Simulation summary

formula & symmetry & case & theory & remark & result \\
\hline
Sr2GaP2O8F2 & P21/c & - & PET-OMAD-S+D3(BJ) (machine-learned potential) & - & minimum optical phonon frequency ω_min at the Γ point (imaginary modes negative) 61.34 1/cm \\
Ta3W2Mo3 & Imm2 & +1% equibiaxial strain in (010) & EAM (force field) & - & ΔE vs. the undeformed cell 4.035 meV/atom; average in-plane stress (tensile positive) 3.840 GPa \\
Mg2PdAl & P63/mmc & - & DFT-HSE06 & - & elastic stiffness c33 114.4 GPa; elastic stiffness c44 51.75 GPa; Hill-averaged Poisson ratio 0.268; longitudinal acoustic velocity (polycrystalline average) 5.726 km s⁻¹; aggregate shear-wave velocity VS 3.223 km s⁻¹; Debye temperature (elastic) 407.2 K \\
C5H8S3 & C2/c & - & PET-OMAD-S+D3(BJ) (machine-learned potential) & - & volume per atom 10.8 Å^3/atom \\
Nb4GaC3 & P63/mmc & +1.6% equibiaxial strain in (0001) & PET-MAD-S 1.6 (machine-learned potential) & - & volume per atom 13.2 Å^3/atom \\
ZrTa2Fe3 & P4/mmm & -1.2% biaxial strain in the (001) plane & DFT-PBEsol & - & magnetization M 0.31 μ_B/atom \\
KTlBiH & P3m1 & cell parameters taken from KInBiH & DFT-r2SCAN & - & mean nearest-neighbour distance 2.368 Å; mean radius of the first coordination shell around the thallium site 1.881 Å \\
AcCd2BiO6 & R3 & -2.4% equibiaxial strain in (0001) & DFT-PBEsol & doubtful & direction-averaged hole mass mh (harmonic mean) 2.744 m_e \\